Computed values

MACE-MPA-0+D3(BJ) (machine-learned potential) run on trigonal Ba2H2O2ClI (P3m1, #156), Cl-site Se, 1/4 substitution finished: ΔE_sub = 2.55 eV